First-principles data

Crystal & Space group & Theory & Average partial charge on barium by Bader partitioning [e] & Average partial charge on titanium by Bader partitioning [e] & Average partial charge on oxygen by Bader partitioning [e] \\
\hline
Ba$_{2}$Ti$_{5}$O$_{9}$ & Pmm2 & r2SCAN+U & 1.58 & 1.77 & -1.34 \\